First-principles data

We ran HSE06 on a defect pair of silicon-site vanadium and an interstitial fluorine atom in 4H-SiC (P6$_{3}$mc, #186) (4H polytype, charge -2, spin 1, on the hexagonal site of Si, about Cs symmetry, nucleus: V with 1 F at 1.92 Å and 4 C at 2.03 to 2.09 Å, part of the defect and with the most spin) and found that its Voronoi spin population of the atom is 1.867 electrons, its integrated s spin density inside the atomic PAW sphere is 0.015 electrons, its p-orbital spin population in the atom's PAW sphere is 0.010 electrons and its d-orbital spin population in the atom's PAW sphere is 1.815 electrons.

When the nitrogen–lithium complex (N$_\text{O}$–Li$_\text{i}$) in m-HfO$_{2}$ (charge +1, spin 1/2, on the O site with 3 Hf at a mean 2.08 Å, about C1 symmetry, nucleus: Hf with 6 O at 2.03 to 2.25 Å and 1 N at 2.22 Å, 2.22 Å from the atom with the most spin) is calculated with r2SCAN on HSE06 geometries (remark: this charge is never the stable one), the Voronoi spin population of the atom is -0.004 electrons.

We ran HSE06 on Au on Si's site next to interstitial Mn in diamond cubic Si (Fd-3m) (charge 0, spin 2, about Cs symmetry, nucleus: Si with 4 Si at 2.33 to 2.36 Å, 4.83 Å from the atom with the most spin, mean of 2 alike) (remark: sensitive to the k-mesh) and found that its Voronoi spin population of the atom is 0.012 electrons, its integrated s spin density inside the atomic PAW sphere is 0.003 electrons, its p-orbital spin population in the atom's PAW sphere is 0.004 electrons and its d-orbital spin population in the atom's PAW sphere is 0.001 electrons.

We ran PBEsol on HSE06 geometries on the yttrium–vacancy complex (Y$_\text{Hf}$–Va$_\text{O}$) in hafnon (HfSiO$_{4}$) (charge 0, spin 1/2, about Cs symmetry, nucleus: Si with 3 O at 1.61 to 1.62 Å, with the most spin) (remark: this charge is never the stable one) and found that its Voronoi spin population of the atom is 0.515 electrons.

When the strontium–titanium complex (Sr$_\text{Hf}$–Ti$_\text{Hf}$) in ordered Hf$_{0.5}$Zr$_{0.5}$O$_{2}$ (Pc, #7) (polar orthorhombic phase, Hf and Zr in alternate (001) planes, charge -1, spin 1/2, about C1 symmetry, nucleus: Hf with 7 O at 2.03 to 2.27 Å, 2.08 Å from the atom with the most spin) is calculated with PBEsol on HSE06 geometries (remark: this charge is never the stable one), the Voronoi spin population of the atom is -0.010 electrons.

When aluminum-site platinum (Pt$_\text{Al}$) in alpha-Al$_{2}$O$_{3}$ (charge 0, spin 1/2, about C1 symmetry, nucleus: Pt with 6 O at 2.00 to 2.19 Å, part of the defect and with the most spin) is calculated with HSE06, the Voronoi spin population of the atom is 0.620 electrons, the integrated s spin density inside the atomic PAW sphere is 0.005 electrons and the d-orbital spin population in the atom's PAW sphere is 0.619 electrons.

We ran DD-PBE0 on HSE06 geometries on silicon-site zinc (Zn$_\text{Si}$) in zinc-blende Si$_{0.5}$Ge$_{0.5}$ (F$\bar{4}$3m, #216) (an ordered alloy, charge 0, spin 1, about C3v symmetry, nucleus: Ge with 3 Si at 2.37 to 2.40 Å and 1 Zn at 2.46 Å, with the most spin, mean of 3 alike) (remark: probably depends on the cell's size) and found that its Voronoi spin population of the atom is 0.129 electrons.